At the r²SCAN level, Ta7Nb (I4/mmm) shows a volume of 18.1 Å³/atom.
At the r²SCAN level, monoclinic As1 Ni8 V2 (C2/m, monoclinic) shows a volume of 11.2 Å³/atom.
At the r2SCAN+rVV10 level, K2MnHf3S8 (R3m) shows a volume of 26.2 Å³/atom.
According to r2SCAN+rVV10, Li2TlInTe4 (I-4) has a volume of 33.2 Å³/atom.